Simulation summary

With DFT-r2SCAN, we obtain for a (1 0 -1)-oriented Be4SiN4 surface (space group #10) a surface energy σ of 0.59 J m⁻².
With r2SCAN+DMFT at 600 K with a fixed double counting, paramagnetic, we obtain for Ca3LaNi2Co2N4 (space group #35) (double counting: fixed, bands: r2scan, kelvin: 600) a DMFT gap in the paramagnetic phase of 0.0 eV, a largest long-lived local moment of the paramagnet along a single axis from dynamical mean-field theory of 0.94 Bohr magnetons and a largest equal-time local moment ⟨m_z²⟩^(1/2) from dynamical mean-field theory (DMFT) of 1.61 Bohr magnetons.
Calculations on NiAs-type titanium(II) selenide (space group #194) with DFT-r2SCAN yield a G of 69 GPa and an elastic modulus of 162 GPa.
Calculations on Bi2Mg10Te7 (space group P21) with r2SCAN+rVV10 yield an incompressibility of 35 GPa.
Calculations on phosphorus monoxide (space group #2) with r2SCAN+rVV10 yield a density of 2.57 g/cm^3, an energy relative to competing phases of 40 meV per atom and a cohesive energy of 4.67 eV per atom.
With DFT-r2SCAN, we obtain for Mn4Rh3Pt (space group #123) a theoretical VBM–CBM gap of 0.00 eV.
Calculations on Ag2Nb2S5 (space group #62) with r2SCAN+rVV10 yield a heat of formation of -0.87 eV per atom.
Calculations on NaCa3Mn8Si8 (space group P4/mmm) with DFT-PBEsol yield an incompressibility of 100 GPa.
Calculations on TaRh3Ge3 (space group Pmc21) (no spin) with DFT-r2SCAN yield a heat of formation of -0.45 eV per atom.
Calculations on YCoGaTe5 (space group #1) with r2SCAN+rVV10 yield a heat of formation of -0.64 eV per atom.
Calculations on Au2SbI (space group C2/m) with r2SCAN+rVV10 yield a heat of formation of -0.09 eV per atom.
Calculations on rock-salt beryllium monoxide with DD-r2SCANH yield a DD-r²SCANH E_g(min. direct) − E_g(fundamental) of 0.32 eV.